DFT results

| compound | symmetry | system | functional | electron band mass [m_e] |
|---|---|---|---|---|
| GeBi2Te4 | R-3m | +2% biaxial strain in the (10-10) plane | r2SCAN+rVV10 | 0.13 |
| HCl | Pnma | at 1.5 GPa | TASK | 0.81 |